At the HSE level, Sn2Ge2STe3 (R3m) (-1.5% biaxial strain in the (0001) plane) shows a computed energy gap of 0.38 eV.

At the r²SCAN level, ordered LiIn0.5Ga0.5Se2 (I-4) shows a cell parameter a of 5.930 angstrom, a unit-cell edge length c of 11.29 angstrom, a theoretical density of 4.301 g/cc, an average nearest-neighbor distance of 2.472 angstrom, a shortest In nearest-neighbour distance of 2.598 angstrom and a longest In–neighbour distance in the first coordination sphere of 2.598 angstrom.

At the GGA-PBEsol level, Mo2Nb5V (C2) (remark: without LO-TO splitting) shows a highest optical phonon frequency at Γ of 250 cm-1.

At the MS-PBEl level, Cu2P2Zr (P-3m1) shows a volume per atom of 15.4 Å³ per atom.

According to GGA-PBEsol, BaCaOSe (P63mc) has a single-crystal elastic constant C33 of 63.39 GPa, a single-crystal elastic constant C44 of 24.01 GPa, a Poisson's ratio (Voigt–Reuss–Hill average) of 0.332, a v_L (polycrystal) of 4.121 km/s, a transverse acoustic velocity v_T in polycrystalline form of 2.067 km/s and a Debye temperature derived from elastic moduli of 230.9 K.

At the GGA-PBEsol level, CoPt5Ni2 (I4/mmm) shows a ΔH_mix relative to Co3Ni (Pm-3m) and Pt3Ni (Pm-3m) of -2.605 meV/atom, a Poisson's ratio (Voigt–Reuss–Hill average) of 0.317, a v_L (polycrystal) of 4.805 km/s, a transverse acoustic velocity v_T in polycrystalline form of 2.488 km/s and a Debye temperature derived from elastic moduli of 348.0 K.

According to GFN1-xTB (tight binding), CGe7 (Cm) has a DOS near E_F (about ±0.2 eV) of 0.150 states/eV per atom.

At the PBEsol+DMFT level, AlRu3Sc2 (Cmmm) shows a largest screened d-shell local moment in the paramagnetic phase of 0.125 μ_B, a maximum instantaneous local moment of a d shell of 1.433 μ_B and a mass enhancement factor of 1.157.

According to r²SCAN, CuGaLaPd (R3m) has a phonon-limited basal-plane resistivity at 300 K of 26.25 μΩ cm, a phonon contribution to the c-axis resistivity at 300 K of 121.4 μΩ cm, an electron-phonon coupling parameter of 0.713 and a mean free path l_e of conduction electrons at 300 K of 4.067 nm.

At the MS1 level, BCdCl2CsO3Zn (R3) shows an enthalpy of formation of -1.83 eV atom⁻¹.

According to PET-OMat-S (machine-learned potential), CaPb2Te3 (Immm) has an enthalpy of formation of -0.82 eV atom⁻¹.

At the MACE-MPA-0 (machine-learned potential) level, AlIr2SiSr2 (P4mm) (-1.5% (001) biaxial strain) shows a lowest optical phonon frequency at Γ (imaginary shown as negative) of 89.15 cm-1.